optB88-vdW gives Ge2STe [R3m, no. 160] a theoretical direct gap E_g,dir of 0.869 eV.
HSE predicts that Cs2Cu2ZrTe4 [C222, no. 21] has a theoretical direct gap E_g,dir of 1.958 eV and a median optical excitation energy of 5.114 eV.